Calculated properties

## NdNiC2(1 0 0) slab [No. 38], half a plane of Nd termination above NiC2
DFT (r2SCAN) results
surface energy: 1.77 J/m2

## BaGa2O(BO3)2(10-14) slab [No. 155], O termination above Ga, O and O
DFT (r2SCAN) results
surface energy: 0.64 J/m2

## BaCuAgSb2(1 1 2) slab [No. 129], Cu termination above Sb
r²SCAN+rVV10 results
surface energy: 0.74 J/m2

## zavaritskite (bismuth oxyfluoride), (1 0 0) surface plane, BiOF termination above BiOF
DFT (r2SCAN) results
surface energy: 0.56 J/m2

## NbSiAs(1 0 0) slab [No. 129], NbSiAs termination above NbSiAs
DFT (r2SCAN) results
surface energy: 1.96 J/m2

## Zr5C3N2(10-110) slab [No. 166], Zr5C3N2 termination above Zr5C3N2
DFT (r2SCAN) results
surface energy: 1.63 J/m2

## Cs3BiO3(1 0 0) slab [No. 198], Cs2O termination above O
r²SCAN+rVV10 results
surface energy: 0.40 J/m2

## indium gallium zinc oxide(1 1 0) slab [No. 63], ZnGa termination above O
DFT (r2SCAN) results
surface energy: 0.92 J/m2